Formula & Space group & Case & Functional & Remark & Result \\
\hline
wurtzite CoO(0001) with 5.7 bridging OH per nm² (a model of cobalt's native oxide) & - & full inhibitor layer of acetic acid (bound by AcOH + OH* → C2H3O2* + H2O), 1.40 nm² cell, 5.7 molecules per nm² & optB88-vdW//r2SCAN+rVV10 & r2SCAN+rVV10 missed its lab check on layers' densities and losses; this method nearly closes the oxide's gap & reaction energy per molecule, averaged over the layer -1.01 eV; reaction energy for returning the most weakly bound molecule to the layer -1.00 eV \\
SiO$_2$ (amorphous, 4.1 surface F per nm²) & - & butanethiol adsorbed, supercell area 1.45 nm², p$_{gas}$ = 10 Pa & transition-state theory on HSE06-D3(BJ)//r2SCAN+rVV10 & not checked against measurements; one patch of a glass that a learned potential made; the slab has a lower form & log10 θ$_{mol}$,eq (fractional, non-reactive) at 250 °C -6.8 \\
bare (100)-oriented silicon surface with asymmetric dimers in a primitive (2×2) pattern & - & F atom (bonded to Si of the surface; one of 2 alike) of reacted XeF2 (split into Xe (with no bond to the surface) and 2 × F (on Si)), coverage = 0.85/nm2 & HSE06 ΔSCF on r2SCAN+rVV10 geometries & not checked against measurements; other products may be lower & F 1s core-electron binding energy shift (ΔCEBE) relative to F bound to Xe in an isolated XeF$_2$ molecule -0.90 eV \\
Sc/Nb co-substituted ZrO$_2$ (monoclinic, P21/c) with cation fractions of 3.12% and 3.12%, respectively & - & no applied stress, one SQS realization with cell contents Zr$_{30}$ScNbO$_{64}$ & HSE & not checked against measurements & orientationally averaged ε$_∞$ 4.54 \\
monoclinic ZrO2 & P21/c & Ge on Zr's site next to a vacancy of O, in its lowest form at each charge & DD-r2SCAN & the supercell may bias an open shell's anisotropy; not checked against measurements & lowest principal elastic dipole moment at charge -1 and E$_F$ = E$_v$ (positive sign: defect expands the lattice) 1.2 eV; P$_2$ (principal elastic dipole components ordered P$_1$ ≤ P$_2$ ≤ P$_3$, positive = expansive), q = -1, E$_F$ = E$_{VBM}$ 4.1 eV; largest elastic dipole eigenvalue at charge -1, Fermi energy at the valence-band maximum (positive if the lattice expands) 9.0 eV \\
m-HfO$_2$($\bar{1}$11) with surface chlorine in both bridging (6.9 nm⁻²) and terminal (2.3 nm⁻²) positions & - & MoCl5 adsorbed, surface cell area 1.31 nm² & r2SCAN+rVV10 & includes the strain of a crowded layer & shortest Mo–Cl distance between the molecule and the surface (Mo in the molecule, Cl in the surface) 2.79 angstrom; maximum adsorption-induced Mo–Cl bond stretching in the molecule 3 %; net QTAIM (Bader) charge of the adsorbed species -0.07 e \\
amorphous indium gallium zinc oxide with an atomic ratio of In:Ga:Zn = 4:2:3 & - & In atom (bonded to 6 O and 1 H; to 6 O without the defect; 2.30 Å from the defect) at an O vacancy holding one H (charge -1; as H on metal; the missing O was bonded to 3 In; nearest metals In at 1.7 Å, In at 2.1 Å, In at 2.3 Å, Ga at 3.0 Å and Zn at 3.1 Å) & LAK on r2SCAN geometries & such values missed their lab check, which had only other elements; a learned potential made the glass; it may ionize in a larger cell; metals trap two of the electrons, and in HSE06 such forms are almost never as stable as charge +1 & ¹¹⁵In nuclear quadrupole coupling constant (C_Q) -194 MHz \\
amorphous In-Zn oxide (In:Zn = 1:1) & - & Zn atom (bonded to 4 O; 3.52 Å from the defect) at interstitial H (charge +1; as a hydroxyl; nearest metals In at 2.3 Å, Zn at 2.5 Å, In at 2.6 Å, In at 2.6 Å and In at 2.9 Å) & HSE06 on r2SCAN geometries & such values missed their lab check; a learned potential made the glass & ⁶⁷Zn quadrupole coupling constant (C_Q) 18.0 MHz \\
I⁻ formation from gas-phase BI by electron attachment with loss of atomic B & - & - & r2SCAN-D4//ωB97X-D3(BJ) & not checked against measurements & reaction threshold energy from thermochemistry at 0 K 0.47 eV \\
CH$_4$ on the Ge(100)-(2×1):Cl surface, one Cl on every dimer atom & - & molecular adsorbate, areal density 0.78 nm⁻² & r2SCAN+rVV10 & - & q$_{ads}$ (Bader, net) 0.00 e; E$_{vac}$(after adsorption) − E$_{vac}$(before adsorption) -0.01 eV \\
bare (111)-oriented rhodium surface & - & C atom (bonded to H, 2 C and Mg; one of 5 alike) of intact adsorbed MgCp2, coverage = 1.01/nm2 & PBEsol ΔSCF on r2SCAN+rVV10 geometries & its lab check passed, but had no case like this; partly dissociated, with a bond stretched by over 18%; at best metastable, as a reacted form is lower; a charge-transfer final state, so the main line may lie higher & binding energy of the C 1s photoemission line (zero at the Fermi level, calibrated using one measured line) 284.38 eV \\
AlN(10$\bar{1}$0) surface with each top-layer Al capped by one NH$_2$ and each top-layer N by one H & - & band of the bend of NH bonded to three Al (the 3rd highest in wavenumber of 4 such; one mode per cell) at the reacting site after the step N-H* + SiMe3(NMe2) → N-SiMe3* + HNMe2, 0.9 nm² surface cell & r2SCAN+rVV10 & not checked against measurements; the product may have lower forms & infrared band strength per cell for out-of-plane polarisation 15 km/mol \\
superlattice of alternating rutile TiO$_2$ and GeO$_2$ layers in the (100) orientation & - & stacking: 3/1 cation planes, applied stress: none, space group: P2/m, reference axes: ideal rutile cell & GGA-PBEsol & not checked against measurements & a-axis length 4.563 angstrom; lattice parameter b 4.558 angstrom; lattice constant c 2.918 angstrom; V per formula unit 30.35 Å^3; largest departure of a unit-cell angle from 90° 0.2 degrees \\
β-Ga2O3 & C2/m & As on Ga's site, charge +2, on the Ga site with 4 O at 1.84 to 1.87 Å, atom: O with 1 As at 1.71 Å and 1 Ga at 2.12 Å, 1.7 Å from the defect & r²SCAN & - & O Bader charge q (ground state) -1.22 e; shift in the QTAIM atomic charge of O from its value in the defect-free crystal 0.09 e \\
O vacancy decorated with 2 Cl near the interface of amorphous SiO$_2$ on amorphous InGaZnO$_4$ (model no. 2) & - & z = 0.5 Å into amorphous InGaZnO$_4$, with z = 0 at interface 1 & HSE & one site in one model & net spin polarization N↑ − N↓ in charge state 0 0.00 μ_B \\
W (110), bare & - & reaction Hf(OtBu)4 → Hf(OtBu)3* + OtBu* (Hf(OtBu)4 = tetrakis(tert-butoxo)hafnium) at a full inhibitor layer of acetic acid (bound by AcOH → C2H3O2* + ½ H2; 7.4 per nm²), less one molecule per cell,, surface cell area 1.48 nm² & optB88-vdW//r2SCAN+rVV10 & not checked against measurements; from a constrained structure, not a true saddle; the inhibitors move aside, over an unknown barrier & apparent activation energy relative to the separated reactants 4.86 eV; activation barrier from the adsorbed state 5.75 eV; E$_{TS}$(inhibited) − E$_{TS}$(uninhibited), each at its best site 7.28 eV \\